Compound; Space group; System; Functional; Remark; Result
C interstitial near SiO2 on polar-face 4H-SiC; -; 6.8 Å into the 4H-SiC from interface 1, the Si face, (0001), of 4H-SiC against SiO2, bonded to 1 C + 2 Si at charge +2, bonded to 1 C + 3 Si at charge -2; r²SCAN; "one site in one model; the same calculation in HSE06 missed its lab check"; "Hubbard U of the defect level, U_eff, with q = 0 as the middle charge state 0.75 eV; Hubbard U of the defect level, U_eff, with q = -1 as the middle charge state 0.37 eV"
clean TiN(100) surface; -; "MoO2Cl2 adsorbed on a full inhibitor layer of pivalic acid (bound by tBuCOOH → C5H9O2* + ½ H2; 3.9 per nm²), 1.78 nm² cell, gas at 10 Pa"; transition-state theory on optB88-vdW//r2SCAN+rVV10; "not checked against measurements; the adsorbed precursor is ionized, so this holds only at about one per cell; the reference layer relaxed to a lower form; with estimated vibrations"; log10 of the equilibrium site occupancy (fraction of sites) by the intact molecule at 400 °C, neglecting reactions -8.1
the gas-phase ion-pair formation e⁻ + AlBr3(CO) → AlBr3⁻ + CO⁺ + e⁻; -; -; r2SCAN-D4//ωB97X-D3(BJ); not checked against measurements; thermochemical threshold E_th(0 K) 12.74 eV
reaction WH2Cp2* → WH2(Cp)* + (Cp)* on W(110); -; -; r2SCAN+rVV10//rev-vdW-DF2; this method puts whole depositions too far uphill; surface reaction energy ΔE, each adsorbate in its own cell -0.49 eV
CH3N(CH)CH3/δ-Ni2Si(100) (Ni-terminated, axes b < a < c); -; -; rev-vdW-DF2; -; "adsorbate net charge from Bader charge analysis 0.11 e; work function shift on adsorption at 1 adsorbate per 1.05 nm² -1.41 eV; wavenumber of the stiffest harmonic adsorbate mode 3059 1/cm"
wz-AlN:Li,Ta with 8.33% Li and 8.33% Ta as percentages of all cation sites; -; stress-free, one quasi-random Al40Li4Ta4N48 cell; r2SCAN+rVV10; -; "Bader charge of Al (average) 2.50 e; Bader charge of Li (average) 0.87 e; Bader charge of Ta (average) 2.53 e; Bader charge of N (average) -2.37 e"
Ni(CH2CHCH2)Cp adsorbed on Al/Ni-terminated NiAl(110); -; -; RPBE//rev-vdW-DF2; the same calculation in rev-vdW-DF2 missed its lab check; "formation energy (against Ni(CH2CHCH2)Cp(g)) 0.18 eV; formation energy relative to Ni(s), CH4(g) and H2(g) 10.81 eV"
Ti5Si3; P6_3/mcm; Li impurity, rich limits set by the pure elements or spontaneous vacancies, ignoring other compounds; PBEsol on r2SCAN geometries; the same calculation in r2SCAN missed its lab check; "activation energy for Ti-vacancy-mediated diffusion at equilibrium under Ti-rich conditions, referenced to the most stable site 5.54 eV; equilibrium activation energy for diffusion by the Ti vacancy mechanism, relative to its most stable site (Si-rich limit) 4.09 eV"